When a surface Ti atom (bonded to 7 Si, and to O of the adsorbate; level with the adsorbate-free surface's top heavy atom) beside intact adsorbed HCHO on pristine C54 TiSi2(001) (coverage 0.64 per nm²) is calculated with PBEsol ΔSCF on r2SCAN+rVV10 geometries (remark: its lab check passed, but had no case like this; the thin slab distorts; the surface is metastable, as it has a lower form; its calibration, in a metal, may not carry over), the core-level Ti 2p3/2 binding energy (from the Fermi level, calibrated to one measured line) is 453.90 eV.

When a surface Ti atom (bonded to 5 N, and to N of the adsorbate; 0.2 Å above the adsorbate-free surface's top heavy atom) beside the adsorbed product of the step SiMe3(NHSiMe3) → SiMe3* + NHSiMe3* on bare TiN(100) surface (coverage 0.86 per nm²) is calculated with RPBE ΔSCF on r2SCAN+rVV10 geometries (remark: its lab check passed, but had no case like this; the program warned about the relaxation's electronic state; its calibration, in a metal, may not carry over; the product may have lower forms), the core-level Ti 2p3/2 binding energy (from the Fermi level, calibrated to one measured line) is 455.25 eV.